Simulation summary

crystal, symmetry, theory, result
Co4MgSi6, No. 121, r2SCAN meta-GGA, C11 323 GPa; C12 81.1 GPa; C13 87.8 GPa; C33 350 GPa; C44 114 GPa; C66 39.7 GPa
VMgY2O6, No. 14, r²SCAN+U, C46 -2.9 GPa
Sc6PS5, No. 12, r2SCAN meta-GGA, C11 179 GPa; C12 55.6 GPa; C13 70.1 GPa; C22 176 GPa; C23 71.0 GPa; C33 159 GPa
Al4AuGdGe2, No. 166, r2SCAN meta-GGA, C11 172 GPa; C12 63.6 GPa; C13 46.8 GPa; C33 160 GPa; C44 52.1 GPa; C14 11.8 GPa
CoCuGeS4, No. 74, r2SCAN meta-GGA, C44 76.4 GPa; C55 78.5 GPa; C66 44.9 GPa
BaMgIrO6, P312, r2SCAN meta-GGA, C11 142 GPa; C12 73.2 GPa; C13 45.6 GPa; C33 81.0 GPa; C44 28.8 GPa; C15 -15.2 GPa
WNbTa3, No. 12, r2SCAN meta-GGA, C44 67.6 GPa; C55 67.4 GPa; C66 62.4 GPa; C15 5.5 GPa; C25 -7.7 GPa; C35 3.7 GPa
Y2GeO5, No. 62, r2SCAN meta-GGA, C44 105 GPa; C55 68.7 GPa; C66 90.7 GPa